Calculated properties

crystal; symmetry; system; functional; remark; lattice thermal conductivity at 300 K with defect scattering from the mass difference only [W/(m·K)]
3C-carborundum; #216; Ni(Si), defect charge -1, spin moment 3 μB, concentration 1·10²⁰ cm⁻³, neglecting scattering by free electrons and holes; r2SCAN + T-matrix and Boltzmann transport; "this method missed its lab check on dopants that give free carriers; leaves out scattering by the defect's spin or reorientation; may not be converged in the phonon mesh"; 311